{"formula": "cleavage of the Si–O bond of a Si(OH)2-O unit in the ring cluster Si(OH)2O(SiH2O)4 (modelling SiO2) by HF2⁻ in aqueous solution", "case": "3 further explicit waters, etchant at 1 mol/L, associative path", "xc": "LC-ωPBE-D3(BJ)/SMD//B3LYP-D4", "remark": "this method missed its lab check", "Gibbs energy of the intermediate relative to the separated reactants (adduct, 25 °C) [kJ/mol]": 22.6}